## MnFe2Ni3 (Pmmm), (110) surface, 6.1 Å film
MACE-MPA-0 (machine-learned potential) results
specific surface energy: 2.0 J/m²